PBEsol rigid separation run on TiN–HfO2–SiO2 heterostructure with 2.3 nm of HfO2, 0.5 nm of SiO2 and an oxygen plane hosting 3 N finished: work of separation = 7.44 J/m2
GGA-PBE run on CoSi2 on Si, type A, 1/3 B in plane 1, doped to 2 × 10²⁰ cm⁻³ finished: work of separation = 2.62 J/m2
GGA-PBE run on TiC electrode on a HfO2/SiO2 bilayer (2.1 nm/0.7 nm) with the oxygen plane missing 3 of its atoms, the contact plane missing 4 and the second plane containing 1 nitrogen finished: work of separation = 8.98 J/m2